First-principles data

Mg3HgTe4 in P-43m / r²SCAN / lattice thermal conductivity in its best direction at 300 K by the Boltzmann equation in r2SCAN 2.54 W/(m K) / rise in the lattice thermal conductivity in r2SCAN at 300 K with one isotope of each element 2.14 %
ordered SnSe0.5S0.5 in Pmc2_1, orthorhombic / r2SCAN+rVV10 / lattice thermal conductivity in its best direction at 300 K by the Boltzmann equation in r2SCAN 3.13 W/(m K)
GaAl2P3 in Cc, monoclinic / r2SCAN+rVV10 / lattice thermal conductivity in its best direction at 300 K by the Boltzmann equation in r2SCAN 40.12 W/(m K) / rise in the lattice thermal conductivity in r2SCAN with dispersion forces at 300 K with one isotope of each element 2.13 %
Pb4SnTe5 in R-3m, rhombohedral / r2SCAN+rVV10 / lattice thermal conductivity in its best direction at 300 K by the Boltzmann equation in r2SCAN 1.14 W/(m K)
Cu2CdGeTe3S in Cm, monoclinic / r²SCAN / lattice thermal conductivity in its best direction at 300 K by the Boltzmann equation in r2SCAN 4.23 W/(m K) / rise in the lattice thermal conductivity in r2SCAN at 300 K with one isotope of each element 1.1 %
InSbSe3 in P2_1/m, monoclinic / r2SCAN+rVV10 / lattice thermal conductivity in its best direction at 300 K by the Boltzmann equation in r2SCAN 1.35 W/(m K)
K2MgS2 in Ibam, orthorhombic / r²SCAN / lattice thermal conductivity in its best direction at 300 K by the Boltzmann equation in r2SCAN 2.29 W/(m K)
olivine Mg2GeO4 / r²SCAN / lattice thermal conductivity in its best direction at 300 K by the Boltzmann equation in r2SCAN 10.09 W/(m K)